* Ba₄SbTe₂Cl (No. 139): GGA-PBEsol formation energy -1.72 eV per atom
* InAlCl₆ (No. 5), sheet, 1L nanosheet: r²SCAN+rVV10 formation energy -1.61 eV per atom
* MoCu₅ (No. 155): HSE (remark: doubtful) formation energy 0.35 eV per atom
* Na₃LiS₄ (No. 21): MACE-MPA-0 (machine-learned potential) formation energy -0.82 eV per atom
* Hf₂NiSi₂ (No. 127): DFT-LDA (remark: doubtful: it includes the strain energy of another functional's geometry) formation energy -0.82 eV per atom
* Ti2IrRh5 (I4/mmm): PET-MAD-S 1.6 (machine-learned potential) formation energy -0.70 eV per atom
* TiIr₂ (No. 65): r²SCAN formation energy -0.87 eV per atom
* Y₂Ag₂Ga₃ (No. 12): r²SCAN formation energy -0.49 eV per atom
* LaSnSbO₆ (No. 162): r²SCAN formation energy -2.37 eV per atom
* Pd₇SnGe₂ (No. 139): PET-MAD-S 1.6 (machine-learned potential) formation energy -0.51 eV per atom
* stannite Cu2CdGeSe4 (I-42m): r²SCAN formation energy -0.42 eV per atom
* Ge₅Se₆ (No. 12): DFT-LDA (remark: doubtful: it includes the strain energy of another functional's geometry) formation energy -0.22 eV per atom
* As₂OSe₂ (No. 12): rev-vdW-DF2 formation energy -0.45 eV per atom
* CaCuAs (No. 189): MS1 (remark: doubtful: it includes the strain energy of another functional's geometry) formation energy -0.72 eV per atom
* Ag5Cu4 (Fmm2): HSE (remark: doubtful: it includes the strain energy of another functional's geometry) formation energy 0.07 eV per atom
* Zr₄TaC₄ (No. 87): HSE (remark: doubtful: it includes the strain energy of another functional's geometry) formation energy -0.89 eV per atom
* YInGa4N6 (Cm): r²SCAN (remark: doubtful: it includes the strain energy of another functional's geometry) formation energy -0.68 eV per atom
* Ta₅Ti₃C₈ (No. 160): GGA-PBEsol formation energy -0.80 eV per atom
* TaWMo₄RuIr (No. 25): HSE formation energy -0.07 eV per atom
* Ba₂Sr₃Nb₄O₁₅ (No. 156): N12 (remark: doubtful: it includes the strain energy of another functional's geometry) formation energy -2.89 eV per atom
* Zr₂Zn₃ (No. 43): r²SCAN formation energy -0.29 eV per atom
* Li₂HgSiSe₄ (No. 31): PBEsol+D3(BJ) (remark: doubtful: it includes the strain energy of another functional's geometry) formation energy -0.73 eV per atom
* Au₃InBi₂ (No. 63): rSCAN (remark: doubtful: it includes the strain energy of another functional's geometry) formation energy -0.10 eV per atom
* Ca₂Pd₄InSn (No. 164): GGA-PBEsol formation energy -0.70 eV per atom